{"formula": "CmO2", "sg": "Fm-3m", "xc": "SCAN+rVV10", "maximum local spin moment [μ_B]": 6.185}